[PBEsol] MgLi2 (Fd-3m) (remark: without LO-TO splitting): highest zone-center phonon frequency = 495 cm-1